Simulation summary

According to PBEsol on r2SCAN geometries, vacancy-mediated migration of Os in Ti₂CN (I4₁/amd) (atomically ordered alloy, impurity substituting for titanium and paired with a vacant titanium site) (remark: the same calculation in r2SCAN missed its lab check) has an activation energy of diffusion at a fixed vacancy concentration of 3.94 eV. According to r²SCAN, vacancy-mediated migration of Ir in ditungsten carbide (P-31m) (replacing tungsten, with a tungsten-site vacancy as its partner) (remark: this method missed its lab check) has an activation energy of diffusion at a fixed vacancy concentration of 2.50 eV. At the r²SCAN level, vacancy-mediated migration of Os in rhodium silicide (Pnma) (Rh sublattice, paired with V_Rh, lattice parameters b < a < c) (remark: this method missed its lab check) shows an activation energy of diffusion at a fixed vacancy concentration of 3.09 eV. According to r²SCAN, vacancy-mediated migration of Ca in ruthenium monosilicide (Pm-3m) (replacing silicon, with a silicon-site vacancy as its partner) (remark: this method missed its lab check; may not be converged with the cell's size) has an activation energy of diffusion at a fixed vacancy concentration of 2.70 eV. At the optB86b-vdW on r2SCAN geometries level, vacancy-mediated migration of La in Ti₂AlN (P6₃/mmc) (replacing aluminum, with an aluminum-site vacancy as its partner) (remark: the same calculation in r2SCAN missed its lab check) shows an activation energy of diffusion at a fixed vacancy concentration of 0.10 eV. According to r²SCAN, vacancy-mediated migration of Pd in Ni₂Al₃ (P-3m1) (replacing nickel, with a nickel-site vacancy as its partner) (remark: this method missed its lab check; the whole cell distorts, so it may depend on the cell's size) has an activation energy of diffusion at a fixed vacancy concentration of 2.59 eV. According to r²SCAN, vacancy-mediated migration of Rh in titanium monosilicide (Pnma) (on the Si site, paired with a V_Si, axes b < c < a) (remark: this method missed its lab check; an upper bound) has an activation energy of diffusion at a fixed vacancy concentration of 1.93 eV. At the r²SCAN level, vacancy-mediated migration of Ag in Ru₂Al₃ (I4/mmm) (replacing ruthenium, with a ruthenium-site vacancy as its partner) (remark: this method missed its lab check; an upper bound) shows an activation energy of diffusion at a fixed vacancy concentration of 3.14 eV. According to RPBE on r2SCAN geometries, vacancy-mediated migration of Ir in trinickel silicide (Pm-3m) (replacing nickel, with a nickel-site vacancy as its partner) (remark: the same calculation in r2SCAN missed its lab check) has an activation energy of diffusion at a fixed vacancy concentration of 1.06 eV. At the optB86b-vdW on r2SCAN geometries level, vacancy-mediated migration of Ge in Nb₄N₃ (I4/mmm) (replacing niobium, with a niobium-site vacancy as its partner) (remark: the same calculation in r2SCAN missed its lab check) shows an activation energy of diffusion at a fixed vacancy concentration of 3.07 eV. At the RPBE on r2SCAN geometries level, vacancy-mediated migration of Re in ruthenium aluminide (Pm-3m) (starting from Re_Ru + V_Ru, lowest-energy pair with Re moved to the Al site) (remark: the same calculation in r2SCAN missed its lab check; an upper bound) shows an activation energy of diffusion at a fixed vacancy concentration of 2.00 eV. According to optB86b-vdW on r2SCAN geometries, vacancy-mediated migration of Re in niobium nitride (P-6m2) (replacing niobium, with a niobium-site vacancy as its partner) (remark: the same calculation in r2SCAN missed its lab check) has an activation energy of diffusion at a fixed vacancy concentration of 2.98 eV. According to RPBE on r2SCAN geometries, vacancy-mediated migration of Os in RuTi (Pm-3m) (replacing ruthenium, with a ruthenium-site vacancy as its partner) (remark: the same calculation in r2SCAN missed its lab check) has an activation energy of diffusion at a fixed vacancy concentration of 4.74 eV. At the optB86b-vdW on r2SCAN geometries level, vacancy-mediated migration of Bi in niobium disilicide (P6₂22) (replacing silicon, with a silicon-site vacancy as its partner) (remark: the same calculation in r2SCAN missed its lab check) shows an activation energy of diffusion at a fixed vacancy concentration of 0.40 eV. At the r²SCAN level, vacancy-mediated migration of Hf in tantalum hemicarbide (P-3m1) (replacing tantalum, with a tantalum-site vacancy as its partner) (remark: this method missed its lab check) shows an activation energy of diffusion at a fixed vacancy concentration of 3.30 eV. According to r²SCAN, vacancy-mediated migration of K in molybdenum phosphide (P-6m2) (replacing molybdenum, with a molybdenum-site vacancy as its partner) (remark: this method missed its lab check; a structure wasn't relaxed in its final electronic state; an upper bound) has an activation energy of diffusion at a fixed vacancy concentration of 3.55 eV.